Simulation summary

CdTl2SnSb4 (Cm) was studied in PBEsol, where its mean distance from the Tl site to its 4 nearest neighbours equals 2.867 Å.
Within rev-vdW-DF2, Tl4Ga4SSe7 (Pm) is found to have a mean distance from the Tl site to its 4 nearest neighbours of 2.731 Å.
A sheet of Tl2Ga2S3Te was studied in PBE (remark: doubtful), where its mean distance from the Tl site to its 4 nearest neighbours equals 2.741 Å.